DFT results

Crystal  Symmetry  Functional  Remark  Highest optical phonon frequency at Γ [cm-1]
FrKNaP  P-3m1  DFT-PBEsol  without LO-TO splitting  192
Zr2S3Se  Fmm2  r2SCAN+D3(BJ)  without LO-TO splitting  321
CuRu3  Pmm2  MACE-MPA-0 (machine-learned potential)  without LO-TO splitting  216
LiRhNiGa  F-43m  PET-OMat-S (machine-learned potential)  without LO-TO splitting  445